PtSi contact to InAs(100) by r²SCAN → specific interfacial energy 0.669 J m-2
rhombohedral LaAlO3(11-20)/zinc-blende ZnTe(110) stack by r2SCAN+rVV10 → ideal work of separation 0.669 J m-2, smallest cross-interface atomic separation 1.97 Å, interfacial dipole -0.807 eV
cubic CoSi2(111)/anti-Ruddlesden-Popper Ca4P2O(001) stack by r2SCAN+rVV10 → smallest cross-interface atomic separation 2.47 Å, interfacial dipole 2.58 eV
interface between Co(0001) and YVO4(100) by r2SCAN+rVV10 with HSE06 band edges → electron Schottky barrier 0.428 eV
cubic LiCl(100)/rock-salt KF(100) by r2SCAN+rVV10 with HSE06 band edges → VBM of LiCl relative to KF 2.25 eV, CBM of LiCl relative to KF 1.74 eV
F-43m CuBr(110) on Fd-3m ZnAl2O4(110) by r2SCAN+rVV10 → ideal work of separation 0.766 J m-2, smallest cross-interface atomic separation 1.91 Å, interfacial dipole 0.136 eV
O10Si2Zn5 [P42/ncm] by r²SCAN → density ρ 4.33 g/cm3, energy relative to competing phases 111 meV/atom, cohesive energy 4.60 eV per atom
tetragonal SnO(001)/tetragonal BiOF(001) stack by r2SCAN+rVV10 → ideal work of separation 0.356 J m-2, smallest cross-interface atomic separation 3.76 Å, interfacial dipole -0.262 eV
tetragonal MoO2(101)/zinc-blende AlSb(110) stack by r2SCAN+rVV10 → smallest cross-interface atomic separation 1.76 Å, interfacial dipole -1.06 eV
F-43m InP(110) on F-43m CdS(110) by r2SCAN+rVV10 → ideal work of separation 1.40 J m-2, smallest cross-interface atomic separation 2.52 Å, interfacial dipole -0.205 eV
cubic SrS(100)/tetragonal BaHfN2(001) stack, lattice match 2 by r2SCAN+rVV10 → ideal work of separation 0.394 J m-2, smallest cross-interface atomic separation 2.88 Å, interfacial dipole 0.367 eV
tetragonal FeNi(001)/cubic SrTiO3(100) stack by r2SCAN+rVV10 → smallest cross-interface atomic separation 1.96 Å, interfacial dipole 0.352 eV
HfNb2S3 [P-62m] by r²SCAN → shear modulus 105 GPa, Young's modulus 263 GPa
Cmcm NaAlF4(010) on Pnma MoO3(100) by r2SCAN+rVV10 with HSE06 band edges → VBM of NaAlF4 relative to MoO3 -0.0418 eV, CBM of NaAlF4 relative to MoO3 6.05 eV
fcc Cu(100)/tetragonal SnF4(001) stack by r2SCAN+rVV10 → smallest cross-interface atomic separation 2.16 Å, interfacial dipole -2.34 eV
Fm-3m Pt(100) on 6H SiC(10-10) by r2SCAN+rVV10 (remark: this method failed a lab check: work of separation) → ideal work of separation 4.40 J m-2